{"compound": "Y₄CSe₃", "space_group": "Cmmm", "method": "r2SCAN", "mean Bader basin volume (Y) [Å³]": 15.5, "mean Bader basin volume (C) [Å³]": 22.7, "mean Bader basin volume (Se) [Å³]": 31.1}
{"compound": "AlGaMgTe₄", "space_group": "I4̄", "method": "r2SCAN+rVV10", "electrons per atom (filled shells, Ga 4s)": 1.1, "band centre from the valence band top (filled shells, Ga 4s) [eV]": -6.71, "electrons per atom (filled shells, Ga 4p)": 1.9, "electrons per atom (filled shells, Al 3p)": 1.9, "electrons per atom (filled shells, Te 5s)": 1.7, "band centre from the valence band top (filled shells, Te 5s) [eV]": -10.57}
{"compound": "Nb2AlSb3", "space_group": "P-4m2", "method": "r2SCAN", "unscreened plasma energy of free electrons [eV]": 1.81, "least unscreened plasma energy over polarisations [eV]": 1.62, "lowest plasmon [eV]": 17.95, "sunlight absorbed by an opaque piece [%]": 52, "daylight through a 10 nm film [%]": 21, "width of hyperbolic range [eV]": 0.00}
{"compound": "Ag₃F₂", "space_group": "I4/mmm", "method": "r2SCAN", "permittivity at 633 nm (ε1)": 3.6, "permittivity at 633 nm (ε2)": 0.50}